Calculated properties

According to harmonic transition-state theory on RPBE//rev-vdW-DF2, the surface reaction CHCCH(ads) + O(ads) → CHCC(ads) + OH(ads) on Mo(321) has a base-10 logarithm of the per-site forward rate constant in s⁻¹ at 200 °C and unit coverages of 0.1, a base-10 logarithm of the per-site forward rate constant in s⁻¹ at 300 °C and unit coverages of 2.4, a base-10 logarithm of the per-site forward rate constant in s⁻¹ at 400 °C and unit coverages of 4.0 and a log10 of the site-normalized backward rate constant in s⁻¹ at unit coverages, 300 °C of 3.1.
According to harmonic transition-state theory on rev-vdW-DF2, the reaction CH3C(C)CH3* → CH3C(C)CH2* + H* on Ru(0001) (remark: this method missed its lab check on barriers) has a log10(k$_{f}$/s⁻¹) at 200 °C of 6.5, a log10(k$_{f}$/s⁻¹) at 300 °C of 7.6, a log10(k$_{f}$/s⁻¹) at 400 °C of 8.3 and a log10 of the site-normalized backward rate constant in s⁻¹ at unit coverages, 300 °C of 4.5.
At the harmonic transition-state theory on RPBE//rev-vdW-DF2 level, RhF* → Rh* + F* on Si-precovered Rh(111) (15.9 Si/nm²) (A = 1.01 nm²) shows a log10(k$_{f}$/s⁻¹) at 200 °C of 9.4, a log10(k$_{f}$/s⁻¹) at 300 °C of 9.9, a log10(k$_{f}$/s⁻¹) at 400 °C of 10.3 and a log10 of the site-normalized backward rate constant in s⁻¹ at unit coverages, 300 °C of 5.6.